Simulation summary

| formula | case | theory | remark | result |
|---|---|---|---|---|
| amorphous SiO2 with 4.1 Si-CH3 per nm² | band of the Si-C stretch of CH3 bonded to Si (mixed with the motion of the slab's own bonds; 4 modes per cell), cell area 1.5 nm² | rev-vdW-DF2 | not checked against measurements; one small patch, and a learned potential made the glass; less sure, as it couples to atoms that were held | infrared intensity (per cell, field normal to the surface) 89 km/mol |
| clean Si(111)-2×2 with adatoms | band of the Si-Si stretch of SiH3 bonded to Si (mixed with the motion of the slab's own bonds; 2 modes per cell) at the reacting site after the step Si2H6(g) → SiH3* + SiH3* (at an adatom and the nearest rest atom (bare Si and bare Si)), cell area 1.5 nm² | GGA-PBEsol | not checked against measurements; the product may have lower forms; less sure, as it couples to atoms that were held; rough, from few k-points | infrared intensity (per cell, summed over both in-plane directions) 0.1 km/mol |